- junction between BaGeO₃ and KNbO₃, (001) orientation, at the in-plane lattice constant of KNbO₃: a dielectric-dependent hybrid + spin-orbit coupling (remark: this method failed a lab check: barrier for electrons) conduction band offset (second layer relative to the first layer) 1.043 eV
- junction between KNbO₃ and Ba₀.₅Pb₀.₅SnO₃, (001) orientation, at the in-plane lattice constant of PrScO₃: a dielectric-dependent hybrid + spin-orbit coupling (remark: this method failed a lab check: barrier for electrons) conduction band offset (second layer relative to the first layer) 0.215 eV
- junction between AlSb and Al₀.₁₈₇₅Ga₀.₈₁₂₅Sb, (001) orientation, at the in-plane lattice constant of GaSb: HSE06 + spin-orbit coupling conduction band offset (second layer relative to the first layer) -0.292 eV, valence band offset (first layer relative to the second layer) -0.364 eV, calculated bandgap of the first layer 1.456 eV, calculated bandgap of the second layer 0.800 eV
- In0.1875Ga0.8125P/In0.4375Al0.5625P on GaAs(110): HSE06 + spin-orbit coupling conduction band offset (second layer relative to the first layer) -0.113 eV, valence band offset (first layer relative to the second layer) 0.398 eV, calculated bandgap of the first layer 1.911 eV, calculated bandgap of the second layer 2.196 eV